First-principles data

formula  system  functional  remark  surface-normal component of the infrared intensity per cell [km/mol]
bare Mo(110)  band of the C-H stretch of CH bonded to two C and Ru (5 modes per cell) at the reacting site after the step RuCp2 → Ru(C5H5)* + C5H5*, 1.1 nm² cell  r²SCAN+rVV10  not checked against measurements; the product may have lower forms  2.3
clean (0001) surface of ruthenium  band of the antisymmetric W-F stretch of F bonded to W (one mode per cell) at the reacting site before the step WF4* → WF3* + F* (earlier: WF6 dissociates at its bond to F, then the fragment gives F to the face), 1.0 nm² cell  PBEsol  not checked against measurements  0.4